Computed values

Compound & Symmetry & Theory & Energy of mixing from Cu2Ga2SeTe3 and Cu2Al2SeTe3 in the Cm structure [meV/atom] \\
\hline
Cu4Al3GaSe2Te6 & P1 & r2SCAN & -1.030 \\